First-principles data

At the r²SCAN ΔSCF on r²SCAN+rVV10 geometries level, a Mn atom (bonded to 5 C and Mn; one of 2 alike) of gaseous dimanganese decacarbonyl (Mn2(CO)10) (isolated molecule) (remark: its lab check passed, but lacked some of these elements; its calibration, in a metal, may not carry over; less sure for a transition metal in a compound) shows a core-level Mn 2p3/2 binding energy (from the vacuum level, calibrated to one measured line) of 646.85 eV.